[HSE06 on r2SCAN geometries] amorphous In-Zn-O with In:Zn = 2:1, In atom (neighbours O at 2.01, 2.07, 2.12, 2.17 and 2.40 Å; nearest metal In at 2.93 Å; 2.29 Å from the defect) at an O vacancy (charge +2; the missing O was bonded to 3 In; nearest metals In at 2.3 Å, In at 2.3 Å, In at 2.4 Å, Zn at 3.1 Å and In at 3.6 Å) (remark: such values missed their lab check, which had only other elements; a learned potential made the glass): quadrupole coupling C_Q of ¹¹⁵In = -365 MHz, field-gradient asymmetry η = 0.10
[HSE06 on r2SCAN geometries] amorphous In-Zn oxide (In:Zn = 5:1), In atom (bonded to 6 O at 2.11 to 2.27 Å), defect-free, quenched sample 7 (remark: such values missed their lab check, which had only other elements; a learned potential made the glass): quadrupole coupling C_Q of ¹¹⁵In = 128 MHz
[DFT (r2SCAN)] In-Ga-Zn oxide (amorphous, 1:2:1 metal atomic ratio), In atom (bonded to 5 O; 3.58 Å from the defect) at an O vacancy (charge 0; the missing O was bonded to 1 In and 2 Ga; nearest metals Ga at 1.5 Å, Ga at 1.6 Å, In at 2.3 Å, Zn at 2.9 Å and Zn at 2.9 Å) (remark: such values missed their lab check, which had only other elements; a learned potential made the glass): quadrupole coupling C_Q of ¹¹⁵In = 278 MHz, field-gradient asymmetry η = 0.79
[HSE06 on r2SCAN geometries] amorphous In-Zn-O with In:Zn = 1:5, In atom (bonded to 4 O at 1.98 to 2.14 Å), pristine structure from quench run 5 (remark: such values missed their lab check, which had only other elements; a learned potential made the glass; the sign means little, as η is near 1): quadrupole coupling C_Q of ¹¹⁵In = -312 MHz